Calculated properties

| crystal | space group | functional | remark | result |
|---|---|---|---|---|
| Sr4Au3Sb | No. 139 | r²SCAN+SOC | - | mean density of states in a window of roughly ±0.2 eV centred on E_F 0.473 states/eV per atom |
| Cu5Ge | No. 155 | r2SCAN | without LO-TO splitting | top zone-centre optical mode 245 cm⁻¹ |